Computed values

According to HSE06, Nb2Au3 (Immm) has an enthalpy of formation of -0.10 eV atom⁻¹.